[PBEsol ΔSCF on HSE06 geometries] Si(001) with an overlayer of SiO2 (model 3), Si atom (bonded to 2 O at 1.64 to 1.65 Å and 2 Si at 2.32 to 2.34 Å; 0.7 Å from the defect's centre; 0.9 Å into the Si from the interface) at a regular Si-Si bond with added H (charge 0; spin moment 1 μB; 0.5 Å into the Si from the interface) in a stack (remark: atoms' shifts narrowly missed their lab check; one small model of the interface; the mean of any spin-split line; the passivant doesn't stay bonded at the defect; the named bond stays whole, and another breaks; the frozen core made Si's shifts 12% too large in test molecules): EB(Si 2p, with defect) − EB(Si 2p, same atom without defect) = 0.07 eV
[r2SCAN ΔSCF] diamond cubic Si (space group Fd-3m), Pt on Si's site next to interstitial F, charge +1, atom: Si with 1 F at 1.63 Å and 3 Si at 2.33 Å, 1.6 Å from the defect (remark: such values missed their lab check; one k-point can split like atoms by about 0.3 eV; the frozen core may make Si's shifts 10 to 20% too large): change in silicon 2p binding energy from its perfect-crystal value = 1.16 eV, initial-state component of the silicon 2p XPS chemical shift, referenced to the defect-free host = 0.84 eV, screening contribution to the Si 2p binding-energy shift with respect to the pristine crystal = 0.32 eV
[PBEsol ΔSCF on HSE06 geometries] nitrided SiO2/4H-SiC (polar faces), Si atom (bonded to 1 H at 1.48 Å and 3 C at 1.89 to 1.90 Å; 0.7 Å into the 4H-SiC from the interface at the Si face (0001) of 4H-SiC) in a stack (remark: atoms' shifts narrowly missed their lab check; one small model of the interface; the frozen core made Si's shifts 12% too large in test molecules): ΔBE(Si 2p) vs. the 4H-SiC interior mean = -0.04 eV, initial-state component of the Si 2p BE shift (vs. mean BE inside the 4H-SiC) = -0.26 eV, final-state screening component of the Si 2p XPS shift from the mean line in the bulk-like region of the 4H-SiC = 0.22 eV